Computed values

## AlCuPtSc [F-43m]
r²SCAN results
C44: 53.10 GPa
ν_VRH: 0.374
longitudinal sound speed in the polycrystalline material: 4.716 km/s
aggregate shear-wave velocity V_S: 2.116 km/s
Debye temperature Θ_D from the average sound velocity: 285.8 K

## Ag2SrO2 [P-3m1]
mBEEF results
cell volume per atom: 16 A^3/atom